First-principles data

- ordered PbSn2Se1.5Te1.5 [P2/m, no. 10], indium-for-tin substitution (InSn) (site 2 of 2), 1 in 8: DFT-PBE (remark: doubtful: the cells may differ in a second way, such as a distortion that only some of them made, so their differences needn't come from the stated change) substitution energy -0.01 eV
- beta-GaSe [P63/mmc], sheet, 3 layers: PBE+D3(BJ) cleavage energy 0.31 J/m²
- tetragonal zirconium oxide, niobium-for-zirconium substitution (NbZr), 1 in 8: PET-OMat-S+D3(BJ) (machine-learned potential) substitution energy 3.47 eV
- rutile GeO2 [P42/mnm], neutral Ge vacancy, 24-atom cell, Ge-rich: PBE+D3(BJ) (remark: doubtful: it includes the strain energy of another functional's geometry) defect formation energy 11.38 eV